Calculated properties

When Ti6VW3Si6 [P312] is calculated with r2SCAN, the ρ is 7.372 g cm⁻³, the average nearest-neighbour interatomic distance is 2.536 Å, the unit-cell parameter a is 7.371 Å, the unit cell dimension c is 5.066 Å, the average distance from V to its 8 nearest neighbors is 2.555 Å and the average distance from W to its 8 nearest neighbors is 2.588 Å.